Simulation summary

* low-density amorphous structure of InGaZnO₄ at 4.75 grams per cubic centimetre, O atom (bonded to 1 In, 1 Ga and 1 Zn; 3.74 Å from the defect) at interstitial H (charge -1; as a hydroxyl; nearest metals Zn at 2.4 Å, Zn at 2.4 Å, Zn at 2.5 Å, Zn at 2.5 Å and Ga at 2.6 Å): HSE06 on r²SCAN geometries (remark: such values missed their lab check; a learned potential made the glass; it may ionize in a larger cell; metals trap two of the electrons, and in HSE06 such forms are almost never as stable as charge +1) quadrupole coupling C_Q of ¹⁷O 5.50 MHz